Simulation summary

Task: estimate the CCSD(T)//ωB97X-D3(BJ) result for gaseous Ni(CO)(CNMe) (name: carbonyl(methyl isocyanide)nickel) (remark: not checked against measurements; spin-contaminated).
Answer: adiabatic electron affinity 0.14 eV and anion vertical detachment energy 0.67 eV

Q: What does r²SCAN+rVV10 give for polar Pca2₁ HfO2 containing Sc on 6.25% of cation sites together with compensating O-site vacancies on 1.56% of O sites ((001) film at 0% biaxial strain, one quasi-random Hf30Sc2O63 cell)?
A: The mean Bader charge of Sc is 2.12 e, the mean Bader charge of Hf is 2.73 e and the mean Bader charge of O is -1.37 e.

Q: What does RPBE ΔSCF on r²SCAN+rVV10 geometries give for a C atom (bonded to 2 H, C and S) of intact adsorbed HexSH on bare TiN(100) (coverage 0.86 per nm²) (remark: its lab check passed, but had no case like this; the hole is probably overscreened in this small cell)?
A: The core-level C 1s binding energy (from the Fermi level, calibrated to one measured line) is 286.40 eV.

Q: What does HSE06 on r²SCAN geometries give for an In atom (bonded to 5 O; 3.78 Å from the defect) at interstitial H (charge -1; as H on metal; nearest metals In at 1.7 Å, Zn at 3.0 Å, Ga at 3.2 Å, Zn at 3.4 Å and Zn at 3.5 Å) in a-InGaZnO4 obtained at a quenching rate of 270 K ps⁻¹ (remark: such values missed their lab check, which had only other elements; a learned potential made the glass; usually not the lowest form at this charge)?
A: The quadrupole coupling C_Q of ¹¹⁵In is -247 MHz.

Task: estimate the r²SCAN+rVV10 result for wurtzite AlN alloyed with Zn and Ti at 16.7% and 16.7% of the cation sites, respectively ((0001) film at -1% biaxial strain, one quasi-random Al32Zn8Ti8N48 cell, single domain) (remark: not checked against measurements).
Answer: piezoelectric constant e33 1.34 C/m², piezoelectric constant e31 -0.60 C/m², piezoelectric constant e15 -0.30 C/m² and piezoelectric constant e31,f of a clamped film -1.12 C/m²

Q: What does r²SCAN-D4/SMD//B3LYP-D4 with 12 explicit outer waters give for the aqueous reaction of [TiO(OH)3]⁻ with H2O to give [TiO(OH)4]²⁻ and H⁺ (remark: the same calculation in ωB97M-V/SMD missed its lab check; the method's mean absolute error on like measurements is 2.6 log units)?
A: The pKa at 25 °C is 8.3.

Task: estimate the HSE06-D3//r²SCAN+rVV10 result for SiF2 on am-Al2O3 with a surface OH concentration of 7.2×10¹⁴ cm⁻² (coverage 0.90 per nm², intact) (remark: not checked against measurements; one small patch, and a learned potential made the glass; the surface is metastable, as it has a lower form; a bond of the surface opens).
Answer: adsorption energy (negative if bound) -1.80 eV

Task: estimate the scalar-relativistic CCSD(T) result for a pair of neutral Zr and Cd atoms in vacuum (lowest electronic state found, classical scattering by the repulsive part of the potential, by centre-of-mass energy) (remark: not checked against measurements).
Answer: momentum-transfer cross section (at 100 eV) 5.07 Å², momentum-transfer cross section (at 300 eV) 3.18 Å², momentum-transfer cross section (at 1000 eV) 1.82 Å² and momentum-transfer cross section (at 3000 eV) 0.970 Å²

Q: What does r²SCAN+rVV10 give for the band of the Ge-H stretch of GeH3 bonded to Si (one mode per cell) at the reacting site after the step GeH4(g) → GeH3* + H* (at the two atoms of one dimer (bare Si and bare Si)) on clean Si0.5Ge0.5(001)-2×1 (2.5 nm² cell) (remark: not checked against measurements; this method's intensities are noisy on Si and Ge, and weak ones by twofold or more; the product may have lower forms)?
A: The infrared intensity (per cell, field normal to the surface) is 34 km/mol.

Q: What does HSE06 ΔSCF on r²SCAN geometries give for an O atom (neighbours Zn at 1.94 Å (which has 4 O), In at 2.09 Å (6 O), In at 2.11 Å (5 O); 2.63 Å from the defect) at interstitial H (charge -1; as H on metal; nearest metals In at 1.8 Å, In at 2.1 Å, Zn at 2.2 Å, Zn at 2.8 Å and Ga at 3.0 Å) in amorphous In-Ga-Zn-O (In:Ga:Zn = 4:1:1) (remark: not checked against measurements; a learned potential made the glass; the structure isn't a minimum in HSE06; usually not the lowest form at this charge; without the cell's charged background, about 0.2 eV higher per unit of positive charge)?
A: The core-level O 1s binding-energy shift (relative to its element's mean in the defect-free film) is -0.80 eV.

Q: What does harmonic transition-state theory on r²SCAN+rVV10//rev-vdW-DF2 give for the reaction SiF2* → SiF* + F* on Si-terminated C49-TiSi2(021) (axes a < c < b) (remark: the same calculation in rev-vdW-DF2 missed its lab check on barriers)?
A: The log10 of the forward rate constant in s⁻¹ (200 °C) is 2.9, the log10 of the forward rate constant in s⁻¹ (300 °C) is 4.6, the log10 of the forward rate constant in s⁻¹ (400 °C) is 5.9, the log10 of the backward rate constant in s⁻¹ (300 °C, per site at unit coverages) is 3.8 and the log10 of the reaction probability per collision from the gas (300 °C) is 0.0.

Task: estimate the r²SCAN+rVV10 result for the band of the antisymmetric deformation of CH3 bonded to Si (4 modes per cell) at the reacting site after the step O-H* + SiMe3Cl → O-SiMe2Cl* + CH4 on α-cristobalite SiO2(101) surface with 4.9 single silanol groups per nm² (1.6 nm² cell) (remark: such values missed their lab check in r2SCAN+rVV10; the product may have lower forms).
Answer: harmonic wavenumber of the band's lowest mode 1430 cm-1, harmonic wavenumber of the band's highest mode 1446 cm-1, harmonic wavenumber (as seen by a field normal to the surface) 1442 cm-1 and harmonic wavenumber (as seen by a field parallel to the surface) 1435 cm-1

Q: What does transition-state theory on r²SCAN+rVV10 give for the reaction Ru(dmpd)2 → C14H21Ru* + H* (by C-H scission; Ru(dmpd)2 = bis(2,4-dimethylpentadienyl)ruthenium) at a full inhibitor layer of (dimethylamino)trimethylsilane (bound by SiMe3(NMe2) → SiC5H14N* + ½ H2; 1.9 per nm²), less one molecule per cell, on bare ruthenium(0001) (1.57 nm² cell, gas at 10 Pa) (remark: not checked against measurements; the inhibitors move aside, over an unknown barrier; with estimated vibrations)?
A: The log10 of the net rate per site in s⁻¹, ignoring competing reactions (150 °C) is 4.2, the log10 of the net rate per site in s⁻¹, ignoring competing reactions (250 °C) is 4.1 and the log10 of the net rate per site in s⁻¹, ignoring competing reactions (350 °C) is 4.1.

Q: What does r²SCAN molecular dynamics give for the recoil ejection of Br from the surface of Br-modified (100) Si (2×1 reconstruction, starting termination of one H per dimer atom, 5.1 Br-for-H substitutions per nm²) (kick along the outward normal to the Br atom, which has 1 Br-Si bond to the surface and is outermost, 1.18 nm² cell at 0 K, one trajectory after a recoil of 4.909 eV)?
A: The greatest force pulling the Br back is 2.33 eV/Å, the rise of the Br at the greatest force is 0.74 Å, the angle of its flight from the normal (as the Br comes clear) is 18 degrees, the kinetic energy of its lateral motion (as the Br comes clear) is 0.05 eV, the kinetic energy of the slab (as the Br comes clear) is 0.60 eV and the largest displacement in the slab (as the Br comes clear) is 0.33 Å.

Task: estimate the RPBE on r²SCAN geometries result for an extra Ag atom in amorphous Ta2N (relaxed from the largest voids, mean over sites) (remark: the same calculation in r2SCAN missed its lab check; a learned potential made the glass; other atoms move most in some hops; single hops understate the barrier to diffusion).
Answer: barrier of the easiest single hop 1.90 eV and solution energy at the easiest hop's saddle (against bulk Ag) 3.08 eV

Q: What does r²SCAN+rVV10 give for tetrakis(dimethylamido)hafnium adsorbed on a full inhibitor layer of trimethoxy(phenyl)silane (bound by SiPh(OMe)3 → SiC9H13O3* + ½ H2; 1.3 per nm²), less one molecule per cell, on bare W(110) (1.48 nm² cell) (remark: not checked against measurements)?
A: The molecular adsorption energy (negative if bound) is -2.85 eV.

Q: What does PBEsol ΔSCF on r²SCAN+rVV10 geometries give for an N atom (in C9H24HfN3; bonded to 2 C and Hf, and to Hf of the surface) of the adsorbed product of the step O-H* + Hf(NEtMe)4 → O-Hf(NEtMe)3* + HNEtMe on hydroxylated (001) surface of monoclinic HfO2 with 7.6 bridging OH groups per nm² (coverage 0.95 per nm²) (remark: not checked against measurements; the product may have lower forms)?
A: The core-level N 1s binding-energy shift (relative to N bonded to 2 C and Hf in gaseous Hf(NEtMe)4) is -0.07 eV.

Q: What does r²SCAN give for the asymmetrical [110] tilt boundary (-1 1 0)∥(0 0 -1) (90.0° misorientation) in NiAl with the CsCl structure?
A: The radius of the largest interstitial hole, to the nearest nucleus is 2.09 Å.

Q: What does rev-vdW-DF2//r²SCAN+rVV10 give for the ligand transfer F* + B(CH3)3 → CH3* + BF(CH3)2, which hands CH3 to a top Hf atom (originally bonded to 6 F) on HfF4(100) surface (1.52 nm² cell) (remark: not checked against measurements)?
A: The adsorption energy before reaction (negative if bound) is -0.24 eV, the reaction energy (from the separated reactants to the separated products) is 0.73 eV, the reaction energy (from the separated reactants to the adsorbed products, before desorption) is 0.12 eV and the desorption energy of the gaseous product is 0.61 eV.

Q: What does DD-PBE0 on r²SCAN geometries give for antimony interstitial in hydrogenated SiCN glass, 39 at.% hydrogen (Fermi level at mid-gap) (remark: not checked against measurements; the glass is a bond-switching model)?
A: The most stable charge state is 0.00 e.

Q: What does rev-vdW-DF2 give for splitting of chemisorbed CH3CHC into adsorbed CH2CHC and a hydrogen adatom on Al-terminated RuAl(100)?
A: The C-H distance in the transition state (breaking bond) is 1.51 Å, the magnitude of the transition state's imaginary frequency (rigid slab) is 1336 cm-1, the net Bader charge on the adsorbate in the transition state is -1.93 e and the zero-point correction to the forward barrier is -0.16 eV.

Q: What does rev-vdW-DF2 give for an individual Ni adatom on monolayer graphene (remark: the same calculation in r2SCAN+rVV10 missed its lab check on metal adatoms; the program warned about an electronic state)?
A: The adsorption energy from the free atom (negative if bound) is -1.551 eV.

Task: estimate the optB86b-vdW on r²SCAN geometries result for W migration by the vacancy mechanism in TiB2 [P6/mmm] (on Ti's site, paired with a vacancy of Ti) (remark: not checked against measurements; may not be converged with the cell's size).
Answer: solute-vacancy binding energy (positive if they attract) 0.55 eV

Task: estimate the ωB97X-D3(BJ) result for gaseous Ir(OAc)2⁺ (triplet, cation of: bis(acetato)iridium).
Answer: Hirshfeld charge on the Ir atom 0.67 e, Hirshfeld charge on each acetato ligand 0.17 e, Hirshfeld spin population on the Ir atom 1.71 and Hirshfeld spin population on each acetato ligand 0.14

Q: What does r²SCAN molecular dynamics give for the recoil ejection of CuF from the surface of F-modified Cu(111) (1.5 F nm⁻² added to the bare surface) (kick along the outward normal to the group CuF as a whole with ligands that it shared with its neighbours, which has 9 Cu-Cu and 2 F-Cu bonds to the surface and whose Cu lies 1.40 Å below the highest atom, 0.66 nm² cell at 0 K, one trajectory after a recoil of 5.423 eV) (remark: may be off, as the trajectory didn't conserve energy well)?
A: The rise of the CuF (at 144.79 fs) is 3.51 Å.

Task: estimate the r²SCAN result for the Cu_Al–S_Al pair (with S off-center) in aluminium [Fm-3m] (108-site supercell, 4.10 Å apart, on lattice sites 4.88 Å apart, sharing 2 host neighbours, S beside 3 Al).
Answer: shortest S-Al distance 2.38 Å and displacement of S off the lattice site 0.70 Å

Task: estimate the ωB97X-D3(BJ) result for gaseous CoFCl2⁺ (quartet, rearranged, cation of: dichlorofluorocobalt).
Answer: Co-F distance 1.702 Å and shortest Co-Cl distance 2.372 Å

Q: What does r²SCAN give for mode I cleavage on (111) in cobalt monoaluminide [Pm-3m] (cut between atomic planes 0.81 Å apart, with Al outermost on one side and Co on the other)?
A: The density of broken bonds is 87.1 per nm² and the longitudinal elastic stiffness along the plane's normal is 420 GPa.

Task: estimate the rev-vdW-DF2 result for the reaction Ir(EtCp)(cod)* → Ir(cyclo[CCH2CH2CHCHCH2CH2CH])(EtCp)* + H* on Si-terminated IrSi(011) (axes b < a < c) (cod: 1,5-cyclooctadiene) (remark: the barrier may be too low, as DFT didn't follow the whole path; the barrier may be far too high, as the path may not begin at the reactant's lowest pose).
Answer: C-H distance in the transition state (breaking bond) 1.57 Å, magnitude of the transition state's imaginary frequency (rigid slab) 497 cm-1, net Bader charge on the adsorbate in the transition state 0.00 e and zero-point correction to the forward barrier -0.11 eV

Task: estimate the HSE result for N on C's site next to a vacancy of Si in 4H-SiC [P63mc] (4H polytype, charge -1, spin 1, on the hexagonal site of C and the quasi-cubic site of Si, about Cs symmetry, nucleus: N with 3 Si at 1.76 to 1.77 Å, part of the defect, 3.46 Å from the atom with the most spin).
Answer: isotropic ¹⁴N hyperfine coupling a -0.95 MHz, axial ¹⁴N hyperfine coupling b (A∥ = a + 2b) -0.02 MHz, quadrupole coupling eQVzz/h of ¹⁴N -2.66 MHz, field-gradient asymmetry η 0.10, net spin on the atom (in its Voronoi cell) 0.002 electrons and net s spin on the atom (in its PAW sphere) -0.001 electrons

Task: estimate the r²SCAN result for carbon interstitial at the coincident-site interface joining RuAl(110) to the Ti-terminated TiN(111) face (one solute atom per 1.64 nm², matched at 13:21 surface cells, rotated by 11.3°, TiN strained by 1.7% and -1.2%) (remark: not checked against measurements; an idealized interface, with no sites tried inside the TiN; the conductor would break within itself first).
Answer: free-surface segregation energy from an interstitial site in bulk RuAl (negative if bound) (solute on the RuAl fracture surface) -1.05 eV

Task: estimate the r²SCAN+rVV10//rev-vdW-DF2 result for SiH2Br adsorbed on the (10-12) facet of TaSi2 with Si as the terminating layer (remark: the same calculation in rev-vdW-DF2 missed its lab check).
Answer: formation energy (against SiH4(g), HBr(g) and H2(g)) -1.92 eV